DFT results

HSE06 on r²SCAN geometries gives a Ga atom (bonded to 5 O; 3.76 Å from the defect) at interstitial H (charge -1; as a hydroxyl; nearest metals Zn at 2.3 Å, Zn at 2.3 Å, Zn at 2.4 Å, Zn at 2.4 Å and Zn at 2.5 Å) in non-crystalline Ga-Zn oxide of metal composition Ga:Zn = 1:5 (remark: such values missed their lab check; a learned potential made the glass; it may ionize in a larger cell; metals trap two of the electrons, and in HSE06 such forms are almost never as stable as charge +1; includes a lasting rearrangement of the glass) a gallium-71 quadrupolar coupling C_Q of 6.0 MHz.
r²SCAN with a full core hole gives an O atom (neighbours Ga at 1.81 Å (which has 4 O), Zn at 1.88 Å (3 O), Zn at 1.96 Å (4 O)) in non-crystalline Ga-Zn oxide of metal composition Ga:Zn = 5:1 (defect-free, quenched sample 6, 1 eV broadening, energy scale calibrated to ZnO's measured peak) (remark: such values missed their lab check; a learned potential made the glass) an oxygen K-edge XAS onset (0.25 Mb cross-section threshold) of 532.33 eV, an O K-edge absorption centroid position in the 528–548 eV window of 538.84 eV, an E_peak (O K-edge XAS, peak 1 of 4) of 534.3 eV, an O K-edge XAS peak position (peak 2 of 4) of 536.2 eV, an E_peak (O K-edge absorption, peak 3 of 4) of 540.7 eV and an O K-edge NEXAFS peak position (4th of 4) of 546.4 eV.